Computed values

Calculations on CH3CH(CH3)OH adsorbed on C2H5-precovered Ru(0001) with 4.9 C2H5 per nm² (1.02 nm² cell) with rev-vdW-DF2 (remark: the layer has a lower arrangement that the search missed; the search may have missed a lower arrangement of the layer) yield a net QTAIM charge on the adsorbate of -0.01 e, a change in surface work function after adsorption of -0.35 eV and a maximum harmonic vibrational wavenumber of the adsorbate of 3442 1/cm.

Calculations on atomic Al adsorbed on Mo(110) precovered with 14.3 Al per nm² (1.75 nm² cell) with rev-vdW-DF2 yield a net QTAIM charge on the adsorbate of 0.10 e, a change in surface work function after adsorption of -0.08 eV and a maximum harmonic vibrational wavenumber of the adsorbate of 224 1/cm.

Calculations on H2/Rh(211) precovered with hfac at a density of 2.2 nm⁻² (1.78 nm² cell, hfac: hexafluoroacetylacetonate) with rev-vdW-DF2 (remark: it may split as it lands; the search may have missed a lower arrangement of the layer) yield a net QTAIM charge on the adsorbate of 0.05 e, a change in surface work function after adsorption of -0.12 eV and a maximum harmonic vibrational wavenumber of the adsorbate of 2420 1/cm.

With rev-vdW-DF2, we obtain for HI on Cp-precovered Ir(111) (1.9 Cp/nm²) (1.61 nm² cell) (remark: the layer rearranges into a lower form than its reference) a net QTAIM charge on the adsorbate of -0.04 e, a change in surface work function after adsorption of 0.02 eV and a maximum harmonic vibrational wavenumber of the adsorbate of 1968 1/cm.

With rev-vdW-DF2, we obtain for a CH3CN adsorbate on Si-terminated CoSi2(111) bearing 2.7 Co atoms nm⁻² (1.12 nm² cell) a net QTAIM charge on the adsorbate of -0.99 e, a change in surface work function after adsorption of -0.50 eV and a maximum harmonic vibrational wavenumber of the adsorbate of 3033 1/cm.

Calculations on MoO2Cl2 adsorbed on the bare (111) surface of Ge in a (2×2) adatom plus rest-atom reconstruction (coverage 0.60 per nm², intact) with r²SCAN+rVV10 (remark: partly dissociated, with a bond stretched by over 18%; a bond of the surface opens) yield a net atoms-in-molecules (Bader) charge on the adsorbate of -1.21 e, a vacuum-level change caused by the adsorbate of 0.27 eV and an absolute Hirshfeld spin moment of the adsorbate of 0.88 μB.